First-principles data

formula; functional; remark; thermodynamic threshold energy at 0 K [eV]
dissociative electron ionisation of an isolated FeH(CO) molecule into Fe(CO)⁺, atomic hydrogen and 2 outgoing electrons; CCSD(T)//ωB97X-D3(BJ); not checked against measurements; 9.92